First-principles data

formula, space group, functional, result
MgVTeO6, P-31c, r2SCAN meta-GGA, depth of the other spin channel's band edge below the valence band maximum 1.51 eV; fully spin-polarised energy range at the bottom of the conduction band 0.41 eV
K2TlRhBr6 (potassium thallium rhodium bromide), R-3, r²SCAN+rVV10, V/N 31.9 Å³/atom
C15H12ClN3O4, Cc, r²SCAN+rVV10 shifted to the HSE06 gap, refractive index extrapolated to infinite wavelength 1.91; ε_inf 3.63; refractive index at a wavelength of 589 nm 2.02; long-wavelength birefringence 0.591; 589 nm birefringence 0.739; Abbe number 8.3
K2AgRhCl6 (potassium silver rhodium chloride), P-3m1, r²SCAN+rVV10, K 3p orbital occupancy per atom 6.0; occupied K 3p band centre relative to the VBM -12.87 eV; Ag 4d orbital occupancy per atom 9.9; occupied Ag 4d band centre relative to the VBM -1.87 eV; Rh 4d orbital occupancy per atom 7.6; occupied Rh 4d band centre relative to the VBM -2.38 eV
Ba2SiSe4, P21/c, r²SCAN+rVV10 shifted to the HSE06 gap, refractive index n at 3° from [100] (λ = 589 nm) 2.45; refractive index along the b axis at 589 nm 2.45; index of refraction at 589 nm almost perpendicular to the ab-plane 2.48
intermetallic BaGa3Al4, P4/mmm, r2SCAN meta-GGA, bandwidth of hyperbolic dispersion 0.00 eV; mean interband ε″ (800–2500 nm) 40
K2ZnSn, Cmcm, r2SCAN meta-GGA, formation energy from the elements -0.25 eV per atom
CmZr2F12, C2/m, r2SCAN meta-GGA, V/N 13.2 Å³/atom
intermetallic LaAu2, I41/amd, r2SCAN meta-GGA, plasma frequency ω_p 3.73 eV; root-mean-square Fermi velocity 5.37 ×10⁵ m/s; ρ·λ 20.2 ×10⁻¹⁶ Ω m²; smallest intraband plasma frequency 3.30 eV; largest principal plasma frequency 3.93 eV; ρλ along the most favorable axis 19.0 ×10⁻¹⁶ Ω m²
intermetallic LaMg2Zn2Ga2, R-3m, r2SCAN meta-GGA, V/N 20.5 Å³/atom
Li3Ce2PuS6 (lithium cerium plutonium sulfide), C2/m, r2SCAN meta-GGA, net spin moment 0.58 μB per atom
RuS2, Pnnm, r2SCAN meta-GGA, mean net atomic charge of Ru from Bader analysis 0.68 e; mean net atomic charge of S from Bader analysis -0.34 e